collision-limit rate theory on PBE0-D3(BJ)//ωB97X-D3(BJ) gives the gas-phase formation of Mo(CH₂CHCH₂)₃Cl and Al(CH₂CHCH₂)Cl₂ from Mo(CH₂CHCH₂)₄ and AlCl₃ via ligand exchange (remark: not checked against measurements; no saddle was found, and the real rate may be far lower; one step's saddle wasn't found in DFT) a log10 of an upper bound on the rate constant in cm³ molecule⁻¹ s⁻¹ (100 °C, high-pressure limit) of -15.3, a log10 of an upper bound on the rate constant in cm³ molecule⁻¹ s⁻¹ (200 °C, high-pressure limit) of -13.4, a log10 of an upper bound on the rate constant in cm³ molecule⁻¹ s⁻¹ (300 °C, high-pressure limit) of -12.1 and a log10 of an upper bound on the rate constant in cm³ molecule⁻¹ s⁻¹ (400 °C, high-pressure limit) of -11.3.
collision-limit rate theory on r2SCAN-D4//ωB97X-D3(BJ) predicts that the gas-phase ligand exchange Cu(P(CH3)3)Cp + AlCl3 → Cu(P(CH3)3)Cl + AlCpCl2 (remark: not checked against measurements; no saddle was found, and the real rate may be far lower; the pair may be trapped as a complex) has a log10 of an upper bound on the rate constant in cm³ molecule⁻¹ s⁻¹ (100 °C, high-pressure limit) of -10.6, a log10 of an upper bound on the rate constant in cm³ molecule⁻¹ s⁻¹ (200 °C, high-pressure limit) of -10.3, a log10 of an upper bound on the rate constant in cm³ molecule⁻¹ s⁻¹ (300 °C, high-pressure limit) of -10.1 and a log10 of an upper bound on the rate constant in cm³ molecule⁻¹ s⁻¹ (400 °C, high-pressure limit) of -10.0.
collision-limit rate theory on ωB97M-V//ωB97X-D3(BJ) gives the gas-phase formation of HfH₃I and BH₂I from HfH₂I₂ and BH₃ via ligand exchange (remark: not checked against measurements; no saddle was found, and the real rate may be far lower; one step's saddle wasn't found in DFT; the pair may be trapped as a complex) a log10 of an upper bound on the rate constant in cm³ molecule⁻¹ s⁻¹ (100 °C, high-pressure limit) of -26.5, a log10 of an upper bound on the rate constant in cm³ molecule⁻¹ s⁻¹ (200 °C, high-pressure limit) of -22.7, a log10 of an upper bound on the rate constant in cm³ molecule⁻¹ s⁻¹ (300 °C, high-pressure limit) of -20.2 and a log10 of an upper bound on the rate constant in cm³ molecule⁻¹ s⁻¹ (400 °C, high-pressure limit) of -18.4.
collision-limit rate theory on r2SCAN-D4//ωB97X-D3(BJ) gives the gas-phase protolysis Hf(NH2)F3 + NH3 → Hf(NH2)2F2 + HF (remark: the same calculation in ωB97M-V missed its lab check on rates; no saddle was found, and the real rate may be far lower) a log10 of an upper bound on the rate constant in cm³ molecule⁻¹ s⁻¹ (100 °C, high-pressure limit) of -25.9, a log10 of an upper bound on the rate constant in cm³ molecule⁻¹ s⁻¹ (200 °C, high-pressure limit) of -22.3, a log10 of an upper bound on the rate constant in cm³ molecule⁻¹ s⁻¹ (300 °C, high-pressure limit) of -20.0 and a log10 of an upper bound on the rate constant in cm³ molecule⁻¹ s⁻¹ (400 °C, high-pressure limit) of -18.3.
collision-limit rate theory on ωB97M-V//ωB97X-D3(BJ) gives the gas-phase formation of TiH₃Br and HBr from TiH₂Br₂ and H₂ by protonolysis (remark: this method missed its lab check on rates; no saddle was found, and the real rate may be far lower) a log10 of an upper bound on the rate constant in cm³ molecule⁻¹ s⁻¹ (100 °C, high-pressure limit) of -34.7, a log10 of an upper bound on the rate constant in cm³ molecule⁻¹ s⁻¹ (200 °C, high-pressure limit) of -29.1, a log10 of an upper bound on the rate constant in cm³ molecule⁻¹ s⁻¹ (300 °C, high-pressure limit) of -25.4 and a log10 of an upper bound on the rate constant in cm³ molecule⁻¹ s⁻¹ (400 °C, high-pressure limit) of -22.8.
collision-limit rate theory on PW6B95-D3(BJ)//ωB97X-D3(BJ) gives the gas-phase ligand exchange TiHCpCl2 + BH3 → TiH2CpCl + BH2Cl (remark: not checked against measurements; no saddle was found, and the real rate may be far lower; the pair may be trapped as a complex) a log10 of an upper bound on the rate constant in cm³ molecule⁻¹ s⁻¹ (100 °C, high-pressure limit) of -21.3, a log10 of an upper bound on the rate constant in cm³ molecule⁻¹ s⁻¹ (200 °C, high-pressure limit) of -18.5, a log10 of an upper bound on the rate constant in cm³ molecule⁻¹ s⁻¹ (300 °C, high-pressure limit) of -16.7 and a log10 of an upper bound on the rate constant in cm³ molecule⁻¹ s⁻¹ (400 °C, high-pressure limit) of -15.4.
collision-limit rate theory on PW6B95-D3(BJ)//ωB97X-D3(BJ) predicts that the reaction SnCl₂ + (CH₃)₂NNH₂ → Sn(CH₃N(CH₃)NH)Cl + HCl in the gas phase (remark: the same calculation in ωB97M-V missed its lab check on rates; no saddle was found, and the real rate may be far lower) has a log10 of an upper bound on the rate constant in cm³ molecule⁻¹ s⁻¹ (100 °C, high-pressure limit) of -21.5, a log10 of an upper bound on the rate constant in cm³ molecule⁻¹ s⁻¹ (200 °C, high-pressure limit) of -19.3, a log10 of an upper bound on the rate constant in cm³ molecule⁻¹ s⁻¹ (300 °C, high-pressure limit) of -17.8 and a log10 of an upper bound on the rate constant in cm³ molecule⁻¹ s⁻¹ (400 °C, high-pressure limit) of -16.8.
collision-limit rate theory on r2SCAN-D4//ωB97X-D3(BJ) predicts that the reaction Rh(hfac)(CO)₂ + H₂O₂ → Rh(OOH)(CO)₂ + Hhfac in the gas phase (Hhfac: hexafluoroacetylacetone (enol), hfac: hexafluoroacetylacetonate) (remark: the same calculation in ωB97M-V missed its lab check on rates; no saddle was found, and the real rate may be far lower; a second search found a slower path, over a saddle) has a log10 of an upper bound on the rate constant in cm³ molecule⁻¹ s⁻¹ (100 °C, high-pressure limit) of -20.1, a log10 of an upper bound on the rate constant in cm³ molecule⁻¹ s⁻¹ (200 °C, high-pressure limit) of -17.4, a log10 of an upper bound on the rate constant in cm³ molecule⁻¹ s⁻¹ (300 °C, high-pressure limit) of -15.6 and a log10 of an upper bound on the rate constant in cm³ molecule⁻¹ s⁻¹ (400 °C, high-pressure limit) of -14.4.